First-principles data

compound & symmetry & system & method & D(E) averaged from about 0.4 eV below to about 0.4 eV above E_F [states/eV per atom] \\
\hline
LaMnRuP2 & I-4m2, #119 & - & DFT-PBEsol & 0.645 \\
TaWS4 & P-6m2, #187 & neutral sulfur monovacancy (V_S) (next to 3 W), 24-atom host supercell & rev-vdW-DF2 & 0.423 \\